DFT results

wurtzite aluminum nitride, Si_Al-V_Al pair, charge 0, spin 1, about C1 symmetry, nucleus: Al with 4 N at 1.87 to 1.89 Å, 1.89 Å from the atom with the most spin by r2SCAN on HSE06 geometries (remark: the isotropic part lacks core polarization) → a_iso(²⁷Al) -12.6 MHz, ²⁷Al anisotropic hyperfine constant b (A∥ = a + 2b) 0.62 MHz
alpha-Al2O3 [R-3c], interstitial Ir, charge 0, spin 1/2, about C1 symmetry, nucleus: Al with 6 O at 1.85 to 1.97 Å, 4.11 Å from the atom with the most spin by DD-PBE0 on HSE06 geometries (remark: this charge is never the stable one; the isotropic part lacks core polarization) → a_iso(²⁷Al) 16.5 MHz, ²⁷Al anisotropic hyperfine constant b (A∥ = a + 2b) 1.43 MHz